First-principles data

Sr6TiO8 (space group Fm-3m), Ba(Sr), 1-in-12 replacement by HSE (remark: doubtful: it includes the strain energy of another functional's geometry) -> substitution energy 0.71 eV
Au4Ag5 (space group I4/mmm), (110) surface, 18.3 Å film by TASK -> density of states within about 0.2 eV of the Fermi level 0.228 states/eV per atom
MoIr3Al2 (space group P4/mmm) by GGA-PBEsol -> formation energy -0.71 eV/atom
LaRuGe3 (space group I4mm), neutral La vacancy, 25-atom cell by r²SCAN -> density of states within about 0.4 eV of the Fermi level 0.465 states/eV per atom
Ca5RhPd4 (space group P4/mmm), (101) surface plane, 10.3 Å thick film by r²SCAN -> surface energy 1.03 J/m2
MgAg2SiTe4 (space group I-42m) by HSE (remark: doubtful: it includes the strain energy of another functional's geometry) -> formation energy -0.38 eV/atom
hexagonal tungsten disilicide (space group P6_222), Er(W), 1-in-9 replacement by GGA-PBEsol -> computed gap between filled and empty levels 0.000 eV
InSbS (space group Cm) by HSE06+D3 -> mean electron effective mass 0.21 m_e
Ti5SiO12 (space group P1) by GGA-PBEsol (remark: doubtful) -> formation energy -3.01 eV/atom
Cs2TaI6 (space group Fm-3m) by r²SCAN -> lattice constant a 11.66 Å
AgNiTe2 (space group R-3m), Mg(Ag), 1-in-7 replacement by r²SCAN -> lattice constant a 3.837 Å, lattice constant c 20.49 Å, mean distance from the doped site to its 6 nearest neighbours 2.973 Å, change in volume per atom 0.413 %
Ba2Cu2O3 (space group C2/m), (100) surface plane, 12.9 Å thick film by HSE -> surface energy 0.51 J/m2